Computed values

crystal & system & method & remark & Bader charge of the reacting Cu atom at the transition state [e] & Bader charge of the reacting Hf atom at the transition state [e] \\
\hline
bare Cu(111) & reaction [C12H28NSi]* + Hf(NMe2)4 → NMe2* + [C12H28NSi]Hf(NMe2)3* (Hf(NMe2)4 = tetrakis(dimethylamido)hafnium) at a full inhibitor layer of (dimethylamino)dimethyl(octyl)silane (bound by SiMe2(nOct)(NMe2) → SiC12H28N* + ½ H2; 1.3 per nm²), 1.48 nm² cell & r²SCAN+rVV10 & an unconfirmed saddle & 0.14 & 2.42 \\